Simulation summary

crystal; space group; system; method; result
monoclinic Ge3 N8 Si3; Pm; biaxially strained by +2.4% in the (001) plane; LDA; computed smallest direct gap 2.895 eV
rhombohedral Al1 O3 Y1; R-3c; -3.6% strain along the [0001] axis, no transverse cell relaxation; HSE06@PBE; computed smallest direct gap 6.950 eV
monoclinic S3 Sb2 Sc2 Te3; Cm; -; PBE; computed smallest direct gap 1.059 eV
clinopyroxene CaFeSi2O6; -; opposite spins on successive (001) layers; HSE06; "computed smallest direct gap 3.726 eV; largest spin moment on one atom 3.687 μB"